DFT results

- rhombohedral AgIn (R-3m, no. 166): r2SCAN+rVV10 density of states N(E) averaged over approximately EF ± 0.2 eV 0.353 states/eV per atom, average Fermi velocity 12.04 10⁵ m/s
- CsCl-type lithium auride (Pm-3m, no. 221), (111) in-plane biaxial strain of +1%: DFT-PBEsol density of states N(E) averaged over approximately EF ± 0.2 eV 0.243 states/eV per atom, average Fermi velocity 11.10 10⁵ m/s, strain energy 1.392 meV/atom, average in-plane stress (tensile positive) 1.482 GPa
- WMoGe2Si2 (Amm2), +3% biaxial strain in the (001) plane, other dimensions held: DFT-PBE (remark: doubtful) density of states N(E) averaged over approximately EF ± 0.2 eV 0.161 states/eV per atom
- tetragonal manganese disilicide (I4/mcm, no. 140): DFT-PBEsol density of states N(E) averaged over approximately EF ± 0.2 eV 0.601 states/eV per atom
- InB3N4 (R3m), at 3 GPa: DFT-PBE density of states N(E) averaged over approximately EF ± 0.2 eV 0.134 states/eV per atom
- tetragonal Cu2LiP2 (I4/mmm, no. 139), +1.2% [001] uniaxial strain: DFT-PBEsol density of states N(E) averaged over approximately EF ± 0.2 eV 0.195 states/eV per atom
- trigonal CoCuSn2Ta2 (P3m1, no. 156), at the lattice parameters of Hf2CoCuSn2: DFT-PBE (remark: doubtful) density of states N(E) averaged over approximately EF ± 0.2 eV 0.481 states/eV per atom
- hexagonal nickel monosulfide: DFT-r2SCAN density of states N(E) averaged over approximately EF ± 0.2 eV 0.640 states/eV per atom, average Fermi velocity 3.402 10⁵ m/s